Computed values

r²SCAN+rVV10 predicts that the reaction Al-N + H2O → Al-OH + H-N of one molecule with one Al-N bond in amorphous Al3O3N (at one 1.87 Å bond picked for a low transition state, with the attacked Al bonded to 3 O and 1 N, and the leaving N to 4 Al at angles of 87°, 116° and 129° to the bond) (remark: a learned potential made the glass; other bonds change too) has a ZPVE contribution to the reactant-complex energy (w.r.t. the infinitely separated molecule and glass) of 0.12 eV.
r²SCAN+rVV10 gives the reaction Si-O + HF → Si-F + H-O of one molecule with one Si-O bond in organosilicate glass (SiCOH) with two methyl groups to three Si (modelled as Si27C18O45H54) (at one 1.63 Å bond picked as typical, with the attacked Si bonded to 3 O and 1 C, and the leaving O to 2 Si at an angle of 148° to the bond) (remark: the glass is a bond-switching model) a ZPVE contribution to the reactant-complex energy (w.r.t. the infinitely separated molecule and glass) of 0.08 eV and a zero-point energy correction to the reaction energy (relative to the free gas and the empty glass) of 0.10 eV.
r²SCAN+rVV10 predicts that the reaction Si-H + H2 → Si-H + H2 of one molecule with one Si-H bond in a-SiC:H (42 at.% H, Si40C44H60) (one representative 1.5 Å bond, attacked Si coordinated by 1 H and 3 C, leaving H by 1 Si) (remark: the glass is a bond-switching model) has a ZPVE contribution to the reactant-complex energy (w.r.t. the infinitely separated molecule and glass) of 0.12 eV.
r²SCAN+rVV10 gives the reaction B-N + H2 → B-H + H-N of one molecule with one B-N bond in non-crystalline SiBCN with 8 atom % H (represented by Si28B24N54C8H10) (at one 1.44 Å bond picked for a low product, with the attacked B bonded to 2 N and 1 C, and the leaving N to 1 H and 2 B at angles of 104° and 114° to the bond) (remark: the glass is a bond-switching model; this glass's gap and easiest reactions may be those of defects) a ZPVE contribution to the reactant-complex energy (w.r.t. the infinitely separated molecule and glass) of 0.12 eV and a zero-point energy correction to the reaction energy (relative to the free gas and the empty glass) of 0.27 eV.